Computed values

At the r2SCAN level, PtSnS [Pca21] shows an effective electron mass in the c direction of 0.19 mₑ, a me* along a of 0.24 mₑ and a conduction-band effective mass along b of 0.32 mₑ. At the r2SCAN+rVV10 level, Cs2SrCd2S4 [C2/m, monoclinic] shows a conduction-band effective mass along b of 0.28 mₑ, an electron effective mass at 6° from the a axis of 0.31 mₑ and an electron effective mass at 6° from the normal to the ab plane of 0.40 mₑ. At the r2SCAN+rVV10 level, K8P2S [Immm, orthorhombic] shows a me* along a of 0.26 mₑ, an effective electron mass in the c direction of 0.26 mₑ and a conduction-band effective mass along b of 0.28 mₑ. According to r2SCAN+U, Ba2PrWO6 [C2/m] has an effective mass of conduction electrons along a direction inclined 3° to the reciprocal lattice vector a* of 0.54 mₑ, an electron effective mass along a direction 3° from [001] of 1.1 mₑ and a conduction-band effective mass along b of 1.1 mₑ. At the r2SCAN level, Na5TlO4 [Pbca] shows a me* along a of 0.41 mₑ, an effective electron mass in the c direction of 0.42 mₑ and a conduction-band effective mass along b of 0.42 mₑ. According to r2SCAN, Cs2NaCoH6 [P-3m1] has an electron eff. mass (ab plane) of 1.1 mₑ and an effective electron mass in the c direction of 1.2 mₑ. According to r2SCAN, FrAlF4·2H2O [C2/c, monoclinic] has an electron effective mass at 9° from the normal to the ab plane of 0.44 mₑ, an electron effective mass at 9° from the a axis of 0.46 mₑ and a conduction-band effective mass along b of 0.50 mₑ. At the r2SCAN+U level, Ag5Fe2F12 [C2/m, monoclinic] shows a me* along a of 4.0 mₑ and a conduction-band effective mass along b of 6.7 mₑ. According to r2SCAN, Ba2Ta2TeO10 [Pbca, orthorhombic] has an effective electron mass in the c direction of 0.81 mₑ, a me* along a of 1.3 mₑ and a conduction-band effective mass along b of 9.8 mₑ. At the r2SCAN+U+rVV10 level, Rb2VI4Br2 [C2/m, monoclinic] shows an electron effective mass at 11° from the a axis of 2.8 mₑ, an electron effective mass at 11° from the normal to the ab plane of 6.4 mₑ and a conduction-band effective mass along b of 6.6 mₑ. According to r2SCAN+rVV10, CsSb2S4 [P-1, triclinic] has an electron effective mass at 15° from the a axis of 0.25 mₑ, an effective mass mn* for electrons 7° away from [011] of 1.3 mₑ and an effective mass mn* for electrons 20° away from [1−11] of 2.4 mₑ. According to r2SCAN, VO2F [P3_1, trigonal] has an electron eff. mass (ab plane) of 3.8 mₑ and an effective electron mass in the c direction of 11 mₑ. At the r2SCAN+rVV10 level, C16H16N2 [Cc, monoclinic] shows an effective mass of conduction electrons along a direction inclined 10° to the reciprocal lattice vector a* of 1.1 mₑ, a conduction-band effective mass along b of 3.3 mₑ and an electron effective mass along a direction 10° from [001] of 4.9 mₑ. At the r2SCAN level, perovskite SrHfS3 [Pnma, orthorhombic] shows a conduction-band effective mass along b of 0.29 mₑ, a me* along a of 0.79 mₑ and an effective electron mass in the c direction of 1.4 mₑ. At the r2SCAN+rVV10 level, K3La2NpS6 [C2/m, monoclinic] shows an effective mass of conduction electrons along a direction inclined 11° to the reciprocal lattice vector a* of 0.67 mₑ, a conduction-band effective mass along b of 0.78 mₑ and an electron effective mass along a direction 11° from [001] of 0.79 mₑ. At the r2SCAN+rVV10 level, TlBaPaS4 [I4mm, tetragonal] shows an electron eff. mass (ab plane) of 1.9 mₑ. At the r2SCAN+rVV10 level, SeBrCl3 [Cc] shows an electron effective mass at 17° from the a axis of 0.57 mₑ, a conduction-band effective mass along b of 2.3 mₑ and an electron effective mass at 17° from the normal to the ab plane of 2.7 mₑ. At the r2SCAN level, Ag2Zn2TeO6 [C2/m] shows an effective mass mn* for electrons 16° away from [101] of 0.40 mₑ, a conduction-band effective mass along b of 0.46 mₑ and an electron effective mass at 21° from the a axis of 0.54 mₑ. According to r2SCAN, BaZrSiO5 [C2/c] has an electron effective mass along a direction 2° from [001] of 0.91 mₑ, an effective mass of conduction electrons along a direction inclined 2° to the reciprocal lattice vector a* of 1.8 mₑ and a conduction-band effective mass along b of 2.3 mₑ. According to r2SCAN+rVV10, Rb2HoPuTe4 [P2/m] has a conduction-band effective mass along b of 5.0 mₑ and an electron effective mass at 6° from the a axis of 23 mₑ. At the r2SCAN level, MgOsF6 [R-3, rhombohedral] shows an electron eff. mass (ab plane) of 18 mₑ and an effective electron mass in the c direction of 28 mₑ. According to r2SCAN, La2CuS4 [P2_1/c, monoclinic] has a conduction-band effective mass along b of 1.9 mₑ, an electron effective mass at 19° from the a axis of 2.8 mₑ and an electron effective mass at 19° from the normal to the ab plane of 9.2 mₑ. According to r2SCAN+rVV10, C12H10Na2O6P2 [C2/c] has an effective electron mass in the c direction of 3.6 mₑ and a conduction-band effective mass along b of 8.8 mₑ. According to r2SCAN+rVV10, In2MoO4(TeO3)2 [P2_1/c, monoclinic] has an electron effective mass along a direction 7° from [001] of 0.95 mₑ, a conduction-band effective mass along b of 1.2 mₑ and an effective mass of conduction electrons along a direction inclined 7° to the reciprocal lattice vector a* of 10 mₑ.